DFT results

Task: estimate the r²SCAN+U shifted to the HSE06 gap result for triclinic Fe$_{10}$OF$_{19}$ in P1, No. 1.
Answer: computed offset of the absorption onset above the band gap 1.12 eV, energy at which direct absorption first reaches 10 per micrometre 3.52 eV, direct optical absorption coefficient α at λ = 589 nm 0.090 per μm and ideal solar cell efficiency for a 0.5 μm thick absorber with direct absorption only 5.8 %

Task: estimate the r2SCAN meta-GGA result for orthorhombic Sc$_2$Pt$_4$Al$_3$ in Cmce, No. 64.
Answer: electronic density of states at the Fermi level N(E$_F$) 0.41 per eV per atom

Task: estimate the r²SCAN + spin-orbit coupling result for monoclinic CsAsSe$_3$ in P2$_1$, No. 4.
Answer: spin splitting of the valence band 100 meV and SOC-induced conduction-band spin splitting 43 meV

Q: What does r2SCAN meta-GGA give for tetragonal CuAl in P4/nmm, No. 129?
A: The minimum copper–aluminum bond distance d$_{min}$ is 2.53 Å.

Q: What does r²SCAN+rVV10 give for orthorhombic BaPtBi$_2$ in Cmcm, No. 63?
A: The average net Bader charge per Ba atom is 1.30 e, the average net Bader charge per Pt atom is -1.03 e and the average net Bader charge per Bi atom is -0.13 e.

Task: estimate the r2SCAN meta-GGA result for trigonal Cs$_3$KRu$_2$O$_8$ in P$\bar{3}$m1, No. 164.
Answer: ΔE$_f$ -1.50 eV per atom

Task: estimate the r²SCAN+U result for trigonal Al$_2$MoF$_9$ in P$\bar{3}$m1, No. 164.
Answer: electron density-of-states effective mass 4.6 m_0, conduction band effective density of states N$_c$ at 300 K 2.5e+20 cm⁻³, gap to the next-higher conduction band in the same spin channel 0.02 eV, effective mass of a hole (m*$_h$) 12 m_0, m$_{dh}$* 13 m_0 and effective density of states at the valence band edge at 300 K 1.2e+21 cm⁻³

Q: What does r2SCAN meta-GGA give for rhombohedral ScHf$_2$Zn$_9$ in R$\bar{3}$m, No. 166?
A: The elastic modulus c$_{11}$ is 188 GPa, the elastic modulus c$_{12}$ is 66.6 GPa, the elastic modulus c$_{13}$ is 73.5 GPa, the elastic modulus c$_{33}$ is 186 GPa, the elastic modulus c$_{44}$ is 62.9 GPa and the elastic modulus c$_{14}$ is -3.2 GPa.